trigonal RhPd2Be3 (P-3m1); r2SCAN, for the best-conducting or the mean polarisation (remark: above a zero of ε1 at 1.29 eV that is too damped to count); energy ħω_pl of the lowest plasma resonance (highest-conductivity or mean polarisation): 16.12 eV
trigonal Sn4SbTe7 (P-3m1); r2SCAN+rVV10, for the best-conducting or the mean polarisation (remark: above a zero of ε1 at 1.00 eV that is too damped to count); energy ħω_pl of the lowest plasma resonance (highest-conductivity or mean polarisation): 15.59 eV
tetragonal La4HfN5 (I4); r2SCAN, for the best-conducting or the mean polarisation; energy ħω_pl of the lowest plasma resonance (highest-conductivity or mean polarisation): 1.20 eV
cubic Fe7Co (Im-3m); r2SCAN, for the best-conducting or the mean polarisation (remark: above a zero of ε1 at 2.04 eV that is too damped to count); energy ħω_pl of the lowest plasma resonance (highest-conductivity or mean polarisation): 7.04 eV
tetragonal Tm3Sb (P4_2/n); r2SCAN, for the best-conducting or the mean polarisation (remark: above a zero of ε1 at 2.37 eV that is too damped to count); energy ħω_pl of the lowest plasma resonance (highest-conductivity or mean polarisation): 14.57 eV
monoclinic Sc3CoSi3 (C2/m); r2SCAN, for the best-conducting or the mean polarisation (remark: above a zero of ε1 at 0.44 eV that is too damped to count); energy ħω_pl of the lowest plasma resonance (highest-conductivity or mean polarisation): 16.83 eV
FeB-type hafnium monosilicide; r2SCAN, for the best-conducting or the mean polarisation (remark: above a zero of ε1 at 0.40 eV that is too damped to count); energy ħω_pl of the lowest plasma resonance (highest-conductivity or mean polarisation): 19.20 eV
tetragonal TmCr4Al8 (I4/mmm); r2SCAN, for the best-conducting or the mean polarisation (remark: above a zero of ε1 at 0.26 eV that is too damped to count); energy ħω_pl of the lowest plasma resonance (highest-conductivity or mean polarisation): 16.60 eV
orthorhombic Nb3C2 (Fddd); r2SCAN, for the best-conducting or the mean polarisation (remark: above a zero of ε1 at 0.94 eV that is too damped to count); energy ħω_pl of the lowest plasma resonance (highest-conductivity or mean polarisation): 22.05 eV
tetragonal La2InSb4 (P-4m2); r2SCAN+rVV10, for the best-conducting or the mean polarisation (remark: above a zero of ε1 at 1.47 eV that is too damped to count); energy ħω_pl of the lowest plasma resonance (highest-conductivity or mean polarisation): 13.71 eV
rhombohedral Hf2CuAl3 (R-3m); r2SCAN, for the best-conducting or the mean polarisation (remark: above a zero of ε1 at 1.13 eV that is too damped to count); energy ħω_pl of the lowest plasma resonance (highest-conductivity or mean polarisation): 17.48 eV
Nb2Mo2C3 (C2/m); r2SCAN, for the best-conducting or the mean polarisation (remark: above a zero of ε1 at 0.69 eV that is too damped to count); energy ħω_pl of the lowest plasma resonance (highest-conductivity or mean polarisation): 23.96 eV
hexagonal Hf5Ge3 (P6_3/mcm); r2SCAN+rVV10, for the best-conducting or the mean polarisation (remark: above a zero of ε1 at 1.25 eV that is too damped to count); energy ħω_pl of the lowest plasma resonance (highest-conductivity or mean polarisation): 18.93 eV
orthorhombic NbVCo (Cmcm), wavelength: 555, thickness: 200; r2SCAN, for the best-conducting or the mean polarisation (remark: above a zero of ε1 at 0.78 eV that is too damped to count); energy ħω_pl of the lowest plasma resonance (highest-conductivity or mean polarisation): 9.82 eV
hexagonal NaSc2S3 (P6_3/mmc); r2SCAN, for the best-conducting or the mean polarisation (remark: above a zero of ε1 at 1.20 eV that is too damped to count); energy ħω_pl of the lowest plasma resonance (highest-conductivity or mean polarisation): 1.71 eV
tetragonal Zr5MnSb2 (I4/mcm); r2SCAN, for the best-conducting or the mean polarisation (remark: above a zero of ε1 at 1.09 eV that is too damped to count); energy ħω_pl of the lowest plasma resonance (highest-conductivity or mean polarisation): 17.15 eV
C38-type manganese aluminum germanide; r2SCAN, for the best-conducting or the mean polarisation (remark: above a zero of ε1 at 0.68 eV that is too damped to count); energy ħω_pl of the lowest plasma resonance (highest-conductivity or mean polarisation): 17.87 eV
ErAu2In (Fm-3m), wavelength: 350, thickness: 10; PBEsol, for the best-conducting or the mean polarisation (remark: above a zero of ε1 at 3.22 eV that is too damped to count); energy ħω_pl of the lowest plasma resonance (highest-conductivity or mean polarisation): 12.18 eV
orthorhombic yttrium disilicide (YSi2) (Cmmm); r2SCAN, for the best-conducting or the mean polarisation (remark: above a zero of ε1 at 1.08 eV that is too damped to count); energy ħω_pl of the lowest plasma resonance (highest-conductivity or mean polarisation): 16.25 eV
MnPd2 (Pnma); r2SCAN, for the best-conducting or the mean polarisation (remark: above a zero of ε1 at 1.04 eV that is too damped to count); energy ħω_pl of the lowest plasma resonance (highest-conductivity or mean polarisation): 8.17 eV
monoclinic Sc2CoGe2 (C2/m); r2SCAN, for the best-conducting or the mean polarisation (remark: above a zero of ε1 at 0.34 eV that is too damped to count); energy ħω_pl of the lowest plasma resonance (highest-conductivity or mean polarisation): 16.81 eV
trigonal Bi2In2Te5 (P-3m1); r2SCAN, for the best-conducting or the mean polarisation (remark: above a zero of ε1 at 0.74 eV that is too damped to count); energy ħω_pl of the lowest plasma resonance (highest-conductivity or mean polarisation): 15.39 eV
Ti5Si3 (P63/mcm); r2SCAN, for the best-conducting or the mean polarisation (remark: above a zero of ε1 at 0.45 eV that is too damped to count); energy ħω_pl of the lowest plasma resonance (highest-conductivity or mean polarisation): 18.25 eV
Zr5Zn4 (I4/mmm); r2SCAN, for the best-conducting or the mean polarisation (remark: above a zero of ε1 at 0.48 eV that is too damped to count); energy ħω_pl of the lowest plasma resonance (highest-conductivity or mean polarisation): 15.41 eV